Experiment gives Bi4SSe2 (R-3m) a = 4.225, c = 39.93 Å (laitakarite). r2SCAN+D3(BJ) predicts that Bi₄SSe₂ in #166 has a cell parameter a of 4.226 angstrom and a lattice parameter c of 40.65 angstrom.

r2SCAN+SOC gives W on the vanadium site (next to 4 Al and 8 V) in Al₃V₅ in #12 (site fraction 1/20) (remark: doubtful: it includes the strain energy of another functional's geometry) a ΔE_sub of 0.39 eV.

r2SCAN+SOC predicts that the (100) face of In₃Zr in #139 (10.6 Å slab) has a density of states within about 0.2 eV of the Fermi energy of 0.676 states/eV per atom.

r2SCAN predicts that a neutral N vacancy (next to 3 Ta, 1 Ti and 2 Zr) in N₄Ta₂TiZr in #25 (vs. pure elements, 32 atoms/cell) has a ΔE_f of 3.10 eV.

HSE03 gives a neutral Mg-on-Pt antisite in MgPt2Ga in P4/mmm (32-atom cell) a density of states within about 0.4 eV of the Fermi energy of 0.248 states/eV per atom.

PBEsol gives Sb₂Sr₂Zn in #36 a V/N of 31.1 A^3/atom.

HSE06 gives the (010) surface of NbW in Amm2 (11.2 Å film) an E_vac − E_F of 3.72 eV.

HSE06 gives a sheet of InGeS3 an IP of 6.15 eV.

PET-OMAD-S+D3(BJ) (machine-learned potential) gives Li2HgSnS3Te in Cm a Debye temperature from elastic constants of 195.0 K.

r2SCAN+D3(BJ)-ATM predicts that the (10-10) face of AlTi₂ in #189 (4.3 Å slab) has a surface energy per unit area of 2.03 J m-2.

r2SCAN predicts that AlCd₂CuSe₄ in #82 has a K_0 of 61 GPa.

PBEsol predicts that a (010)-cut slab of GaIrLaY (about 10 Å thick, orientation given in the ordered crystal's axes, with aluminum in place of the outermost gallium) has a density of states within about 0.2 eV of the Fermi energy of 0.855 states/eV per atom.

r2SCAN gives GaIn₂Sb₃ in #44 a V/N of 33.0 A^3/atom.

PET-OMat-S (machine-learned potential) gives Ge on the Sn site (6-fold site) in Sn₂SrTe₃ in #26 (site fraction 1/8) a ΔE_sub of 0.43 eV.

r2SCAN gives TaVN in P3m1 a density of states within about 0.4 eV of the Fermi energy of 0.530 states/eV per atom.

N12-SX predicts that the (11-20) surface of CsNa5Bi2 in P3m1 (13.6 Å film) has a conduction band minimum below the vacuum level of 2.81 eV.

r2SCAN gives S substituting for B in YRh3B2 in P6/mmm (1 in 12) a density of states within about 0.4 eV of the Fermi energy of 0.334 states/eV per atom.

rMS-RPBEl gives the (001) face of Al₂GaMg₂ in #10 (13.8 Å slab) (remark: doubtful: it includes the strain energy of another functional's geometry) a surface energy per unit area of 0.93 J m-2.

r2SCAN+rVV10 gives a nanosheet of Mo₃Se₈Ta in #6 (1-layer slab) an E_vac − E_F of 5.49 eV.

r2SCAN predicts that a neutral La-on-In antisite in Ag₃In₂La in #194 (36-atom simulation cell) has an average outward displacement of the defect's nearest neighbors of 0.098 angstrom and a maximum host-atom displacement Δr_max of 0.174 angstrom.

PBEsol predicts that GePdTi in #189 has an E_form of -0.75 eV per atom.

PET-OMat-S (machine-learned potential) predicts that Cu₂Ga₃Sc in #191 has a V/N of 15.9 A^3/atom.

PBEsol gives BaLi₂SiTe₄ in #121 an E_form of -0.88 eV per atom.

BLYP predicts that the (110) face of CuPdScSn in #216 (4.5 Å slab) has a density of states within about 0.2 eV of the Fermi energy of 0.662 states/eV per atom.

HSE06 gives the (101) face of Ag₄Sc₅Zn in #123 (6.6 Å slab) a computed band gap of 0.00 eV.

AM05 predicts that IrNbNi₄ in #216 has a density of states within about 0.4 eV of the Fermi energy of 1.146 states/eV per atom.

HSE06 predicts that Al₄SiSnTe₂ in #82 has an E_form of -0.20 eV per atom.

SevenNet-l3i5 (machine-learned potential) predicts that Se on the Cu site (site 2 of 2) in kesterite Cu₂GeS₄Zn in #82 (site fraction 1/8) (remark: doubtful: the cells may differ in a second way, such as a distortion that only some of them made, so their differences needn't come from the stated change) has a ΔE_sub of 2.11 eV.

vdW-DF-cx gives the (100) face of orthorhombic LaO₃Y in #62 (9.1 Å slab) a conduction band minimum below the vacuum level of 1.82 eV.

HISS predicts that Zr substituting for Hf (next to 4 C and 2 N) in Hf2NbCN2 in I4mm (1 in 10) has a density of states within about 0.4 eV of the Fermi energy of 0.245 states/eV per atom.

MS1 predicts that the (11-20) face of rocksaline MgMoN₂ (4.3 Å slab) has an IP of 3.79 eV.

HSE06 predicts that neutral interstitial H in As₃K₂Mo₃ in #187 (vs. pure elements, 32 atoms/cell) (remark: doubtful: it includes the strain energy of another functional's geometry) has a ΔE_f of -0.71 eV.